DFT results

Compound, Space group, System, Theory, Remark, Result
Cu3 Sb1 Te4, "I-42m, no. 121", ε_biax = +1% in the (001) plane, r²SCAN, -, unit-cell edge length a 6.138 Å; c lattice constant 11.94 Å; mass per unit volume 6.077 g/cc; average nearest-neighbour interatomic distance 2.603 Å; shortest bond length from Sb to its first coordination sphere 2.849 Å; longest Sb–neighbour distance in the first coordination sphere 2.849 Å
Bi1 Cu1 P1 Sr2, "P21/m, no. 11", -, HISS, -, DOS near EF (about ±0.2 eV) 0.364 states/eV per atom
C6 Si3 Ta2 W1, "P3m1, no. 156", -, PBEsol, -, reflectivity at 589 nm 30.20 %; index of refraction n for 589 nm light 2.712; index of refraction n for 193 nm light 2.554; optical extinction coefficient at a wavelength of 193 nm 2.122
Al4 Hf5, "P63/mcm, no. 193", -, HSE06, -, average volume per atom 19 Å³ per atom
Ba2BiNbO6, I4/m, -, MACE-MPA-0+D3(BJ) (machine-learned potential), without LO-TO splitting, highest-frequency Γ mode without LO–TO splitting 726 cm-1
Co2 Cu4 Ni1, "P1, no. 1", -, r²SCAN, -, mass per unit volume 9.110 g/cc; average nearest-neighbour interatomic distance 2.464 Å; unit-cell edge length a 4.296 Å; cell parameter along the b axis 4.378 Å; c lattice constant 4.388 Å; mean Ni-site bond distance (CN = 12) 2.509 Å
BaMg2As2O8, R-3, -, r²SCAN, -, effective mass of electrons 0.45 m₀
Mn5Ga, Cmmm, +0.5% biaxial strain in the (001) plane, MACE-MPA-0 (machine-learned potential), doubtful: it relaxed to a cell whose proportions differ from the given one's by over 8%, average volume per atom 12 Å³ per atom
CaCoNiGe2, I-4m2, -3% biaxial strain in the (001) plane, HSE06, -, magnetic moment per atom 0.2 Bohr magnetons per atom
O1 Se1 Sn1, "P31, no. 144", ε_biax = +1% in the (0001) plane, HSE06, -, calculated VBM–CBM gap 2.0 eV
HfTiAsP, P63mc, -, r²SCAN, -, DOS near EF (about ±0.2 eV) 0.298 states/eV per atom; arithmetic mean of the Voigt and Reuss shear moduli 90.95 GPa; Hill Young's modulus EH 223.8 GPa; C11 224.7 GPa; C12 81.95 GPa; C13 95.88 GPa
Bi1 C2 Hg1 Zr4, "P-6m2, no. 187", -, LAK, -, formation energy from the elements -0.6 eV/atom
F6 K1 Mn1 V1, "P312, no. 149", -, HSE06, -, formation energy from the elements -3.2 eV/atom
Ag2 Al8 Ni3 Rh3, "P4/mmm, no. 123", -, HSE06, -, calculated VBM–CBM gap 0.0 eV
silver(III) oxide (Ag2O3), "Fdd2, no. 43", ε_biax = +1% in the (100) plane, evGW@r2SCAN, -, calculated VBM–CBM gap 1.5 eV
Ag1 Au4 Ga1, "Cmmm, no. 65", -, r2SCAN+rVV10, -, calculated VBM–CBM gap 0.0 eV